Computed values

We ran DFT-LDA on the (10-10) surface of MoNi3 (space group P63/mmc) (13.0 Å film) (remark: doubtful: it includes the strain energy of another functional's geometry) and found that its surface energy is 2.82 J/m2.
We ran HISS on the (010) TiNi$_2$CuAl$_2$ surface (space group Amm2, #38) (4.2 Å slab) (remark: doubtful: it includes the strain energy of another functional's geometry) and found that its surface energy is 1.67 J/m2.